Simulation summary

Compound; Space group; System; Method; Remark; γ_surf [J/m²]; measured
ZnBeFe14 (001); P4/mmm; -; DFT (r2SCAN); -; 1.7; -
Hf2C; Fd-3m; (211) surface; DFT (r2SCAN); -; 2.6; -
SrZrSe3; Pnma; (100) surface; DFT (r2SCAN); -; 0.5; -
Au2Ag3Mn (11-2); C2/m; -; DFT (r2SCAN); -; 0.9; -
La3Mg3Ni2Rh; P-62m; (21-31) surface, no spin; DFT (r2SCAN); -; 1.0; -
NbTaCd2O7 (031); Imma; -; DFT (r2SCAN); -; 1.3; -
CrY2B6 (100); Pbam; -; DFT (r2SCAN); -; 2.8; -
Al4W24BaGe2B24 (001); P-42m; another termination; DFT (r2SCAN); -; 0.9; -
RuSn11Li8Br32 (010); P1; -; DFT (r2SCAN); -; 0.1; -
CrNa2O4 (10-10); R-3; spin polarisation off; r2SCAN+U; perhaps lowered by a distortion; 0.3; -
La4Si3 (310); I-43d; -; r2SCAN+rVV10; -; 1.2; -
trirutile VTa2O6 (100); -; -; r2SCAN+rVV10; -; 1.7; -
MnVP (131); P-62m; -; r2SCAN+rVV10; -; 1.9; -
VNiPt2; Pmmn; (100) surface, no spin; DFT (r2SCAN); -; 2.1; -
Be4ZnTe5 (130); I-4; -; DFT (r2SCAN); -; 0.6; -
In17Li3N18 (130); Cm; -; DFT (r2SCAN); -; 1.4; -
Ba3SbBO3; P63/mmc; (10-13) surface; DFT (r2SCAN); may be polar; 0.7; -
coesite (SiO2); -; (010) surface; DFT (r2SCAN); -; 1.5; SiO2 (amorphous): mean surface energy = 0.26 J/m² (296 K, total surface energy, anhydrous, heat of solution)
IrNiSr2 (0001); R3m; -; r2SCAN+rVV10; -; 0.3; -
BiIn3Te2; I4/mmm; (001) surface; r2SCAN+rVV10; -; 0.5; -
AlTe2 (10-12); P-3m1; -; rev-vdW-DF2; perhaps lowered by a distortion; 0.2; -
C49-TiSi2 (111); -; -; DFT (r2SCAN); -; 1.7; -
ZnPt2Ti (001); Pmmn; -; DFT (r2SCAN); -; 1.5; -
Zn2BeSi3As6 (112); C2; -; DFT (r2SCAN); -; 0.8; -
RuPdSbTe3 (011); P2_1; -; r2SCAN+rVV10; -; 0.9; -
HgZrB2O6 (01-12); R-3; -; DFT (r2SCAN); -; 0.6; -
Mo3MgN4 (21-31); P6_3mc; -; DFT (PBEsol); -; 2.4; -
purple plague (Al2Au); -; (110) surface; DFT (r2SCAN); -; 1.3; -
Ni5AlGe; P4/mmm; (101) surface; DFT (r2SCAN); -; 2.1; -
Bi17GdTe17Se18S (010); P1; -; r2SCAN+rVV10; -; 0.4; -
Fe3Co2B3; I-42m; (001) surface; DFT (r2SCAN); -; 2.4; -
MoTa6N7 (24-61); P-6; -; DFT (r2SCAN); -; 2.9; -